Calculated properties

| compound | symmetry | functional | remark | result |
|---|---|---|---|---|
| In0.5Ga0.5As/In0.5Al0.5As0.875P0.125 on InP(001) | - | HSE06+SOC | - | conduction band offset (In0.5Al0.5As0.875P0.125 relative to In0.5Ga0.5As) 0.545 eV; valence band offset (In0.5Ga0.5As relative to In0.5Al0.5As0.875P0.125) 0.309 eV; calculated band gap of In0.5Ga0.5As 0.652 eV; calculated band gap of In0.5Al0.5As0.875P0.125 1.51 eV |
| hexagonal NbAu2 (11-20)/cubic BN (100) interface | - | r2SCAN+rVV10 with HSE06 band edges | this method failed a lab check: a barrier's change between two metals on one substrate | n-SBH 2.62 eV; p-SBH 3.18 eV |
| cubic SrTl (111) on a wurtzite-derived Zn2PN3 (100) substrate | - | r2SCAN+rVV10 | - | closest atomic contact across the interface 2.53 Å; interface dipole -1.75 eV |
| Fm-3m Al(111) on P-3m1 CaMg2Sb2(0001) | - | r2SCAN+rVV10 | - | closest atomic contact across the interface 2.78 Å; interface dipole 0.570 eV |
| cubic LaRh2 (100) on a tetragonal Y2BiO2 (001) substrate | - | r2SCAN+rVV10 | - | work per unit area to separate the interface into two free surfaces 2.58 J/m2; closest atomic contact across the interface 2.69 Å; CPD -1.69 eV |
| tetragonal BiOI (001) covered by tetragonal AlInAs2 (100) [zincblende (110)] | - | r2SCAN+rVV10 with HSE06 band edges | - | valence band offset (AlInAs2 relative to BiOI) 1.90 eV; conduction band offset (AlInAs2 relative to BiOI) 1.29 eV |
| A15 Cr3Si (100) on an orthorhombic Si2CN4 (100) substrate | - | r2SCAN+rVV10 | - | closest atomic contact across the interface 1.93 Å; interface dipole -0.780 eV |
| orthorhombic MgSiN2 (100) covered by hexagonal ZnO (10-10) | - | r2SCAN+rVV10 with HSE06 band edges | - | valence band offset (ZnO relative to MgSiN2) -0.687 eV; conduction band offset (ZnO relative to MgSiN2) -3.75 eV |
| cubic Laves phase YNi2 (100) on an orthorhombic Sb2S3 (100) substrate | - | r2SCAN+rVV10 | this method failed a lab check: work of separation | work per unit area to separate the interface into two free surfaces 3.03 J/m2 |
| Fm-3m Al(100) on Immm LiC(011), fit 4 | - | r2SCAN+rVV10 | - | closest atomic contact across the interface 2.01 Å; interface dipole 1.99 eV |
| ErSb/AlSb (110) contact | - | r2SCAN with HSE06 band edges | this method failed a lab check: a barrier's change between two contacts on one III–V crystal; this method failed a lab check: a barrier's change between two nitrides or other such compounds on Si or Ge; 4f levels left out | n-SBH 1.07 eV; p-SBH 0.503 eV |
| face-centered cubic Rh (111) on a cubic Rb2TeCl6 (111) substrate | - | r2SCAN+rVV10 | - | closest atomic contact across the interface 2.37 Å; interface dipole -0.0667 eV |
| face-centered cubic Ag (111) on an orthorhombic Si2N2O (010) substrate | - | r2SCAN+rVV10 | this method failed a lab check: work of separation | work per unit area to separate the interface into two free surfaces 1.26 J/m2 |
| face-centered cubic Ag (110) on a tetragonal AlGaAs2 (112) [zincblende (110)] substrate, coincidence cell 2 | - | r2SCAN+rVV10 | - | closest atomic contact across the interface 2.55 Å; interface dipole -0.467 eV |
| C2/m TaSb2(20-1) on P-3m1 Ge2Sb2Te5(0001) | - | r2SCAN+rVV10 | this method failed a lab check: work of separation | work per unit area to separate the interface into two free surfaces 0.367 J/m2 |
| Ga2SrAs2O7(010) | Pnma | DFT-r2SCAN | - | E_surf 0.52 J/m2 |